First-principles data

When the Mo(C$_2$H$_5$)/Mo(110) adsorption system is calculated with rev-vdW-DF2, the shortest bond from adsorbate Mo to surface Mo is 2.37 Å, the shortest bond from adsorbate C to surface Mo is 2.42 Å, the shortest bond from adsorbate H to surface Mo is 2.11 Å, the longest Mo-C bond length within the adsorbate is 2.60 Å, the longest C-H bond length within the adsorbate is 1.14 Å and the C-C bond length within the adsorbate is 1.52 Å.